Simulation summary

the reaction CCCCC* → CCCC* + C* on Si-terminated tetragonal WSi2(112)
functional: r²SCAN+rVV10//rev-vdW-DF2
remark: the same calculation in rev-vdW-DF2 missed its lab check; the surface itself rearranges; the saddle has no imaginary mode on a rigid slab
ETS − EIS, with the adsorbed reactant as initial state: 1.95 eV